Computed values

M-TaYO4 (space group C2/c, monoclinic), Ba_{Ta}, on 1 of 4 sublattice sites | r2SCAN meta-GGA | total magnetization of the cell 3 μB | highest spin moment of any atom 0.552 μB
Ti2Si (space group I4/mcm, tetragonal), (100) facet, slab thickness = 9.1 Å | GGA-PBEsol | vacuum work function 3.08 eV
IrMgP (space group Pnma, orthorhombic), V_{P}⁰, vs. pure elements, 24 atoms/cell | HSE06 hybrid DFT (remark: doubtful: it includes the strain energy of another functional's geometry) | E_form 1.06 eV
Ti2VO6 (space group Pnnm), (010) surface, 9.9 Å film | GGA-PBEsol | magnetic moment 0.11 μB/atom
Ta4Nb3C7 (space group R-3m), Ti substituting for Ta (site 1 of 2), 8.33% Ti | SOGGA | density of states within about 0.4 eV of the Fermi energy 0.332 states/eV per atom
Mo2WTa (space group Imm2, orthorhombic), N_{i}⁰, vs. pure elements, 36 atoms/cell | HSE06 hybrid DFT (remark: doubtful: it includes the strain energy of another functional's geometry) | E_form -0.09 eV
BiSrK (space group P6_3/mmc, hexagonal) | r²SCAN+D3(BJ)-ATM+SOC (remark: doubtful: it includes the strain energy of another functional's geometry) | E_f -0.88 eV per atom
ZnCoSrP (space group P4/nmm, tetragonal), Zn_{Co}⁰, vs. pure elements, 32 atoms/cell | r2SCAN meta-GGA | E_form 1.27 eV